At the PBEsol on r²SCAN+rVV10 geometries level, an unsupported (101) nanosheet comprising 6 cationic layers of t-ZrO<sub>2</sub> (P42/nmc) (Miller indices referred to the 3.6 × 3.6 × 5.2 Å cell, unpassivated, 1 Sn_Zr per 45 Å² surface cell, dopants in the middle layers) (remark: not checked against measurements) shows a solution energy (taking up rutile SnO2 and giving off monoclinic ZrO2) of 0.345 eV per Sn and a doping-induced change in vacuum-level offset (absolute value) of 0.02 eV.